Relaxed structures from a DFT study of atomic Cl adsorbed on Si-terminated tetragonal WSi2(112) precovered with 12.1 O per nm²

They can include metastable forms and reference structures, such as a clean host or a free molecule. Learned potentials proposed many of the starting structures, and made any amorphous part.

A slab (ClO15Si60W24), relaxed in rev-vdW-DF2 with the first 48 atoms held:
100
Lattice="12.8777 0 0 -3.2607 9.6582 0 0 0 25" pbc="T T F"
Si 3.079 3.092 6
Si 9.518 3.092 6
Si -0.154 6.311 6
Si 6.285 6.311 6
Si 3.051 9.531 6
Si 9.49 9.531 6
Si 5.51 2.3 6.67
Si 11.949 2.3 6.67
Si 2.276 5.519 6.67
Si 8.715 5.519 6.67
Si -0.957 8.739 6.67
Si 5.482 8.739 6.67
W 1.479 1.485 7.322
W 7.918 1.485 7.322
W 4.685 4.705 7.322
W 11.124 4.705 7.322
W 1.451 7.924 7.322
W 7.89 7.924 7.322
Si 3.887 0.671 7.973
Si 10.326 0.671 7.973
Si 0.654 3.89 7.973
Si 7.093 3.89 7.973
Si 3.86 7.109 7.973
Si 10.299 7.109 7.973
Si 3.085 3.098 8.643
Si 9.524 3.098 8.643
Si -0.148 6.317 8.643
Si 6.29 6.317 8.643
Si 3.057 9.537 8.643
Si 9.496 9.537 8.643
W 5.493 2.283 9.294
W 11.932 2.283 9.294
W 2.26 5.503 9.294
W 8.699 5.503 9.294
W -0.973 8.722 9.294
W 5.465 8.722 9.294
Si 1.462 1.468 9.946
Si 7.901 1.468 9.946
Si 4.668 4.688 9.946
Si 11.107 4.688 9.946
Si 1.435 7.907 9.946
Si 7.874 7.907 9.946
Si 3.893 0.676 10.616
Si 10.332 0.676 10.616
Si 0.66 3.896 10.616
Si 7.099 3.896 10.616
Si 3.866 7.115 10.616
Si 10.304 7.115 10.616
W 9.532 3.081 11.186
W -0.157 6.301 11.179
W 3.059 9.533 11.187
W 9.484 9.544 11.232
W 3.082 3.112 11.256
W 6.287 6.316 11.273
Si 5.597 2.303 11.998
Si 2.164 5.502 12.022
Si 8.716 5.5 12.039
Si 5.357 8.704 12.042
Si -0.953 8.766 12.005
Si 11.849 2.243 12.086
Si 11.247 4.719 12.54
Si 8.093 7.858 12.5
Si 1.485 7.981 12.532
Si 1.598 1.491 12.607
Si 8.065 1.51 12.567
Si 4.837 4.825 12.808
W 4.013 0.686 13.103
W 10.432 7.079 13.138
W 0.643 3.815 13.232
W 7.232 3.873 13.229
W 3.697 7.127 13.197
W 10.307 0.523 13.266
Si 3.486 2.943 13.8
O 9.226 3.851 14.47
O -0.559 7.134 14.473
O 5.937 0.708 14.623
Si -0.718 2.197 14.687
O 2.418 3.877 14.738
Si 2.398 5.604 14.717
Si -2.758 8.894 14.744
O 6.409 9.064 14.748
O 12.318 0.5 14.862
Si -0.012 8.738 14.934
Si 9.527 2.258 14.976
Si 9.838 5.419 14.985
Si -0.229 5.52 14.989
Si 6.686 2.186 15.102
Si 7.073 5.531 15.144
Si 5.227 7.904 15.062
Si 2.816 8.716 15.101
O -1.448 9.226 15.694
O 8.167 1.87 15.837
O 10.951 2.452 15.824
O 6.087 6.655 15.776
O -1.636 5.24 15.866
O 1.181 5.796 15.853
O 8.504 5.776 15.934
O 1.333 8.544 15.886
O 4.121 8.586 16.136
Cl 5.467 2.808 16.699

A slab (ClO15Si60W24), relaxed in rev-vdW-DF2 with the first 48 atoms held:
100
Lattice="12.8777 0 0 -3.2607 9.6582 0 0 0 25" pbc="T T F"
Si 3.079 3.092 6
Si 9.518 3.092 6
Si -0.154 6.311 6
Si 6.285 6.311 6
Si 3.051 9.531 6
Si 9.49 9.531 6
Si 5.51 2.3 6.67
Si 11.949 2.3 6.67
Si 2.276 5.519 6.67
Si 8.715 5.519 6.67
Si -0.957 8.739 6.67
Si 5.482 8.739 6.67
W 1.479 1.485 7.322
W 7.918 1.485 7.322
W 4.685 4.705 7.322
W 11.124 4.705 7.322
W 1.451 7.924 7.322
W 7.89 7.924 7.322
Si 3.887 0.671 7.973
Si 10.326 0.671 7.973
Si 0.654 3.89 7.973
Si 7.093 3.89 7.973
Si 3.86 7.109 7.973
Si 10.299 7.109 7.973
Si 3.085 3.098 8.643
Si 9.524 3.098 8.643
Si -0.148 6.317 8.643
Si 6.29 6.317 8.643
Si 3.057 9.537 8.643
Si 9.496 9.537 8.643
W 5.493 2.283 9.294
W 11.932 2.283 9.294
W 2.26 5.503 9.294
W 8.699 5.503 9.294
W -0.973 8.722 9.294
W 5.465 8.722 9.294
Si 1.462 1.468 9.946
Si 7.901 1.468 9.946
Si 4.668 4.688 9.946
Si 11.107 4.688 9.946
Si 1.435 7.907 9.946
Si 7.874 7.907 9.946
Si 3.893 0.676 10.616
Si 10.332 0.676 10.616
Si 0.66 3.896 10.616
Si 7.099 3.896 10.616
Si 3.866 7.115 10.616
Si 10.304 7.115 10.616
W 3.071 3.105 11.235
W 9.527 3.082 11.223
W -0.149 6.299 11.197
W 6.283 6.317 11.232
W 3.07 9.521 11.203
W 9.479 9.539 11.225
Si 11.871 2.239 11.993
Si 5.505 2.337 11.996
Si 2.184 5.473 12.036
Si 8.716 5.545 12.013
Si 5.416 8.667 12.019
Si -0.963 8.784 11.989
Si 1.547 7.957 12.544
Si 1.579 1.524 12.567
Si 8.029 1.509 12.575
Si 4.784 4.744 12.583
Si 11.204 4.734 12.556
Si 7.98 7.962 12.572
W 3.976 0.681 13.116
W 7.179 3.906 13.139
W 10.412 7.138 13.118
W 10.315 0.574 13.287
W 0.602 3.836 13.274
W 3.814 7.044 13.283
O 5.815 0.701 14.51
Si 12.027 2.151 14.49
O -0.577 7.141 14.483
Si 3.571 2.542 14.623
Si 6.841 5.817 14.645
Si 2.254 5.473 14.686
Si 5.429 8.675 14.657
Si -2.71 8.96 14.695
O 2.406 3.736 14.835
O 8.993 4.077 14.759
O 5.619 6.955 14.848
O 12.289 0.5 14.908
Si 6.326 2.312 14.873
Si 0.026 8.722 14.929
Si -0.349 5.528 15.024
Si 9.637 5.688 14.971
Si 2.863 8.741 15.03
O 10.364 1.947 15.074
O 4.877 2.866 15.595
O 8.133 6.256 15.612
O -1.418 9.24 15.694
Si 9.108 2.791 15.791
O 7.63 2.125 15.935
O 11.05 5.357 15.862
O 1.084 5.731 15.889
O 1.404 8.517 15.867
O 4.299 8.99 15.881
Cl 9.726 3.207 17.676

A slab (ClO15Si60W24), relaxed in rev-vdW-DF2 with the first 48 atoms held:
100
Lattice="12.8777 0 0 -3.2607 9.6582 0 0 0 25" pbc="T T F"
Si 3.079 3.092 6
Si 9.518 3.092 6
Si -0.154 6.311 6
Si 6.285 6.311 6
Si 3.051 9.531 6
Si 9.49 9.531 6
Si 5.51 2.3 6.67
Si 11.949 2.3 6.67
Si 2.276 5.519 6.67
Si 8.715 5.519 6.67
Si -0.957 8.739 6.67
Si 5.482 8.739 6.67
W 1.479 1.485 7.322
W 7.918 1.485 7.322
W 4.685 4.705 7.322
W 11.124 4.705 7.322
W 1.451 7.924 7.322
W 7.89 7.924 7.322
Si 3.887 0.671 7.973
Si 10.326 0.671 7.973
Si 0.654 3.89 7.973
Si 7.093 3.89 7.973
Si 3.86 7.109 7.973
Si 10.299 7.109 7.973
Si 3.085 3.098 8.643
Si 9.524 3.098 8.643
Si -0.148 6.317 8.643
Si 6.29 6.317 8.643
Si 3.057 9.537 8.643
Si 9.496 9.537 8.643
W 5.493 2.283 9.294
W 11.932 2.283 9.294
W 2.26 5.503 9.294
W 8.699 5.503 9.294
W -0.973 8.722 9.294
W 5.465 8.722 9.294
Si 1.462 1.468 9.946
Si 7.901 1.468 9.946
Si 4.668 4.688 9.946
Si 11.107 4.688 9.946
Si 1.435 7.907 9.946
Si 7.874 7.907 9.946
Si 3.893 0.676 10.616
Si 10.332 0.676 10.616
Si 0.66 3.896 10.616
Si 7.099 3.896 10.616
Si 3.866 7.115 10.616
Si 10.304 7.115 10.616
W 9.516 3.075 11.208
W -0.16 6.31 11.195
W 6.268 6.303 11.242
W 3.076 9.525 11.194
W 9.49 9.534 11.232
W 3.068 3.108 11.264
Si 5.538 2.31 11.951
Si 2.165 5.535 12.022
Si 8.697 5.545 12.01
Si 5.409 8.666 12.045
Si -0.944 8.761 12.012
Si 11.867 2.257 12.055
Si 8.055 1.472 12.529
Si 11.207 4.731 12.538
Si 1.563 1.494 12.604
Si 1.569 7.986 12.557
Si 8.004 7.95 12.584
Si 4.756 4.722 12.675
W 3.997 0.685 13.124
W 10.402 7.103 13.123
W 0.585 3.845 13.245
W 7.181 3.883 13.171
W 3.814 7.093 13.245
W 10.329 0.589 13.264
Si 3.339 2.937 13.834
O 9.086 3.886 14.524
O -0.569 7.1 14.536
O 5.793 0.755 14.688
Si 12.056 2.214 14.671
Si 6.902 5.788 14.69
Si 5.517 8.692 14.696
Si -2.766 8.943 14.69
O 12.207 0.489 14.845
Si 6.787 2.096 14.787
O 2.23 3.828 14.792
Si 9.644 5.494 14.918
O 5.812 7.011 14.893
Si 0.003 8.692 14.932
Si 9.507 2.277 15.009
Si 2.855 8.712 15.032
Si -0.407 5.468 15.063
O 3.111 6.34 15.05
O 8.21 6.035 15.669
O -1.454 9.251 15.657
O 8.066 1.933 15.833
Si 2.331 5.173 15.823
O 1.4 8.437 15.849
O 10.911 2.519 15.88
O 10.991 5.299 15.866
O 4.302 8.901 15.867
O 0.788 5.495 16.235
Cl 3.397 4.577 17.45

A slab (O15Si60W24), relaxed in rev-vdW-DF2 with the first 48 atoms held:
99
Lattice="12.8777 0 0 -3.2607 9.6582 0 0 0 25" pbc="T T F"
Si 3.079 3.092 6
Si 9.518 3.092 6
Si -0.154 6.311 6
Si 6.285 6.311 6
Si 3.051 9.531 6
Si 9.49 9.531 6
Si 5.51 2.3 6.67
Si 11.949 2.3 6.67
Si 2.276 5.519 6.67
Si 8.715 5.519 6.67
Si -0.957 8.739 6.67
Si 5.482 8.739 6.67
W 1.479 1.485 7.322
W 7.918 1.485 7.322
W 4.685 4.705 7.322
W 11.124 4.705 7.322
W 1.451 7.924 7.322
W 7.89 7.924 7.322
Si 3.887 0.671 7.973
Si 10.326 0.671 7.973
Si 0.654 3.89 7.973
Si 7.093 3.89 7.973
Si 3.86 7.109 7.973
Si 10.299 7.109 7.973
Si 3.085 3.098 8.643
Si 9.524 3.098 8.643
Si -0.148 6.317 8.643
Si 6.29 6.317 8.643
Si 3.057 9.537 8.643
Si 9.496 9.537 8.643
W 5.493 2.283 9.294
W 11.932 2.283 9.294
W 2.26 5.503 9.294
W 8.699 5.503 9.294
W -0.973 8.722 9.294
W 5.465 8.722 9.294
Si 1.462 1.468 9.946
Si 7.901 1.468 9.946
Si 4.668 4.688 9.946
Si 11.107 4.688 9.946
Si 1.435 7.907 9.946
Si 7.874 7.907 9.946
Si 3.893 0.676 10.616
Si 10.332 0.676 10.616
Si 0.66 3.896 10.616
Si 7.099 3.896 10.616
Si 3.866 7.115 10.616
Si 10.304 7.115 10.616
W 3.075 3.107 11.228
W 9.526 3.087 11.215
W -0.149 6.302 11.194
W 6.283 6.318 11.225
W 3.067 9.527 11.201
W 9.484 9.537 11.213
Si 11.88 2.239 11.997
Si 5.511 2.342 12.007
Si 2.188 5.479 12.042
Si 8.716 5.556 12.018
Si 5.415 8.677 12.032
Si -0.968 8.789 11.995
Si 1.55 7.958 12.545
Si 1.583 1.53 12.563
Si 8.026 1.523 12.591
Si 11.205 4.732 12.558
Si 4.789 4.752 12.587
Si 7.991 7.974 12.574
W 3.974 0.68 13.114
W 7.184 3.921 13.137
W 10.415 7.135 13.115
W 10.315 0.595 13.27
W 0.606 3.835 13.261
W 3.815 7.051 13.277
O 5.803 0.709 14.506
Si 12.006 2.175 14.513
O -0.582 7.128 14.478
Si 3.568 2.539 14.626
O 8.938 4.058 14.706
Si 2.248 5.471 14.688
Si 6.835 5.816 14.668
Si 5.438 8.702 14.679
Si -2.708 8.95 14.718
O 2.398 3.732 14.821
O 5.622 6.976 14.835
O 12.334 0.522 14.896
Si 6.346 2.321 14.903
Si 9.61 5.622 14.949
Si 0.026 8.707 14.931
O 10.375 1.987 14.978
Si -0.364 5.514 15.023
Si 2.861 8.754 15.028
O 4.869 2.882 15.582
O 8.134 6.27 15.604
O -1.407 9.223 15.706
O 11.036 5.332 15.846
O 1.072 5.718 15.885
O 1.405 8.508 15.862
O 4.288 8.989 15.887
O 7.616 2.161 15.951
Si 9.145 2.885 16.048
